Computed values

## gaseous GeBrI3, name: bromotriiodogermane
ωB97M-V//ωB97X-D3(BJ) results
I 5p weight in the excess-electron MO of the relaxed anion: 59 %
Ge 4s weight in the excess-electron MO of the relaxed anion: 29 %
Br 4p weight in the excess-electron MO of the relaxed anion: 8 %
excess-electron orbital RMS radius (optimised anion): 2.9 Å

## gaseous TeI4, name: tellurium tetraiodide
ωB97M-V//ωB97X-D3(BJ) results
I 5p weight in the excess-electron MO of the relaxed anion: 60 %
Te 5p weight in the excess-electron MO of the relaxed anion: 32 %
Te 5s weight in the excess-electron MO of the relaxed anion: 7 %
excess-electron orbital RMS radius (optimised anion): 2.7 Å

## gaseous SiHBrI2, name: bromodiiodosilane
ωB97M-V//ωB97X-D3(BJ) results
I 5p weight in the excess-electron MO of the relaxed anion: 44 %
Si 3s weight in the excess-electron MO of the relaxed anion: 23 %
Si 3p weight in the excess-electron MO of the relaxed anion: 22 %
Br 4p weight in the excess-electron MO of the relaxed anion: 6 %
excess-electron orbital RMS radius (optimised anion): 2.6 Å

## gaseous CFClI, name: chlorofluoroiodomethyl radical
ωB97M-V//ωB97X-D3(BJ) results
I 5p weight in the excess-electron MO of the relaxed anion: 34 %
C 2p weight in the excess-electron MO of the relaxed anion: 28 %
C 2s weight in the excess-electron MO of the relaxed anion: 18 %
Cl 3p weight in the excess-electron MO of the relaxed anion: 11 %
F 2p weight in the excess-electron MO of the relaxed anion: 6 %
excess-electron orbital RMS radius (optimised anion): 2.0 Å

## gaseous SnHI2, name: hydridodiiodotin
ωB97M-V//ωB97X-D3(BJ) results
I 5p weight in the excess-electron MO of the relaxed anion: 34 %
Sn 5p weight in the excess-electron MO of the relaxed anion: 34 %
Sn 5s weight in the excess-electron MO of the relaxed anion: 21 %
H 1s weight in the excess-electron MO of the relaxed anion: 10 %
excess-electron orbital RMS radius (optimised anion): 2.4 Å

## gaseous AlI3, name: aluminium triiodide
ωB97M-V//ωB97X-D3(BJ) results
I 5p weight in the excess-electron MO of the relaxed anion: 35 %
Al 3s weight in the excess-electron MO of the relaxed anion: 33 %
Al 3p weight in the excess-electron MO of the relaxed anion: 25 %
excess-electron MO fraction outside the free atoms' occupied AO shells (optimized anion): 7 %
excess-electron orbital RMS radius (optimised anion): 2.4 Å